Simulation summary

Ga on Si's site near the interface of Si3N4 on the polar faces of Al0.25Ga0.75N (5.6 Å into the amorphous Si3N4 from interface 1, the metal face, (0001), of Al0.25Ga0.75N against Si3N4, at a site bonded to 4 N) was studied in HISS (remark: one site in one model; shallow levels aren't counted; includes a wider rearrangement of the stack), where its stable charge state at the VBM of Al$_{0.25}$Ga$_{0.75}$N equals 1 e and its stable charge state for the Fermi level at the Al$_{0.25}$Ga$_{0.75}$N conduction band minimum equals -1 e.

Within HISS, an O vacancy close to the SiO$_2$/Al$_{0.25}$Ga$_{0.75}$N interface for the two polar orientations of Al$_{0.25}$Ga$_{0.75}$N (depth 1.4 Å in a-SiO$_2$ from interface 2 with the N face (000-1) of Al$_{0.25}$Ga$_{0.75}$N, site with 2 Si neighbours) (remark: one site in one model; shallow levels aren't counted) is found to have a stable charge state at the VBM of Al$_{0.25}$Ga$_{0.75}$N of 2 e and a stable charge state for the Fermi level at the Al$_{0.25}$Ga$_{0.75}$N conduction band minimum of 0.00 e.

interstitial H near the Al$_2$O$_3$/Al$_{0.25}$Ga$_{0.75}$N(0001) interface (Ga-face (0001) Al$_{0.25}$Ga$_{0.75}$N/amorphous Al$_2$O$_3$ interface 1, 5.1 Å on the a-Al$_2$O$_3$ side, bonded to 1 O in charge state +1, to 2 Al in charge state -1) was studied in TASK (remark: one site in one model; shallow levels aren't counted; its depth differs with its charge), where its stable charge state at the VBM of Al$_{0.25}$Ga$_{0.75}$N equals 1 e and its stable charge state for the Fermi level at the Al$_{0.25}$Ga$_{0.75}$N conduction band minimum equals -1 e.